Calculated properties

compound; space group; case; functional; computed widest DOS gap near the Fermi level EF [eV]; computed HOMO-LUMO energy gap ΔEHL [eV]
barium lanthanum copper sulfide Ba2LaCu5S6; C2/m; Sb at the S position (3-fold site), substituted fraction x = 1/12; r2SCAN; 0.725; 0.000